DFT results

Within HSE06 on r2SCAN geometries, an O atom (bonded to 3 Ga; 3.75 Å from the defect) at interstitial H (charge +1; as a hydroxyl; nearest metals Ga at 2.3 Å, Ga at 2.3 Å, Ga at 2.5 Å, Ga at 3.3 Å and Ga at 3.3 Å) in a-GaZnO (Ga:Zn = 5:1) (remark: such values missed their lab check; a learned potential made the glass) is found to have an electric quadrupole coupling constant C_Q of the O-17 nucleus of 4.80 MHz.
CH₃C(CH₃)OH(ads) → CH₃C(CH₃)O(ads) + H(ads) on the Pt(111) surface was studied in RPBE//rev-vdW-DF2 (remark: not checked against measurements), where its reaction energy relative to isolated adsorbed species, without coadsorbate interactions equals -0.08 eV.
Within one-shot HSE06 on r2SCAN+rVV10 orbitals and geometries, an unsupported (1̄11) nanosheet comprising 5 cationic layers of m-HfO₂ (P21/c) (44 Å² surface cell, 6 H₂O added to each of the top and bottom faces) (remark: not checked against measurements; some molecules are loosely bound and turn easily; sensitive to the arrangement of H; the k-mesh can miss a band edge) is found to have a bulk-referenced electron affinity (average of the two surfaces) of 0.54 eV.
Within PBEsol, Zr diffusion along the coincidence interface of Cu(111) with N-terminated WC-type TaN(0001) (matched at 4:3 surface cells, rotated by 30°, TaN strained by -0.6% and -0.6%) (remark: the same calculation in r2SCAN missed its lab check; an idealized interface) is found to have an energy change on segregation from the lowest-energy site in bulk Cu (negative if energetically favourable) of -3.01 eV.